Within ωB97X-D3(BJ), gaseous ZnBr⁻ (singlet, anion of: zinc monobromide) is found to have a distance between the zinc and bromine atoms of 2.671 Å.
the transition state of the gas-phase ligand exchange TiBr4 + Zn(C2H5)2 → Ti(C2H5)Br3 + Zn(C2H5)Br (singlet path) was studied in ωB97X-D3(BJ), where its d(Zn–Br) of the forming bond equals 2.53 Å and its BO_Mayer(Zn–Br) of the forming bond equals 0.41.
gaseous ZnBr2 was studied in PBE0-D3(BJ), where its Zn-Br bond distance, center to ligand equals 2.203 Å, its IAO atomic charge at the Zn centre equals 1.27 e and its net atomic charge of the central zinc atom by Bader partitioning equals 0.97 e.